Calculated properties

| Formula | Space group | Case | Theory | Surface energy σ [J m⁻²] |
|---|---|---|---|---|
| Ba$_2$CoN$_2$(0 0 1) slab | I4/mmm, no. 139 | 6.3 Å film | DFT-LDA | 0.5 |
| BeAg2SnSe4(100) surface | I-4 | 5.9 Å film | r²SCAN | 0.6 |
| LaAu2GaSi | P4/nmm | (100) surface, 6.5 Å film | GGA-PBEsol | 1.3 |
| GdPtP(11$\bar{2}$0) slab | P$\bar{6}$m2, no. 187 | 8.2 Å film | GGA-PBEsol | 1.6 |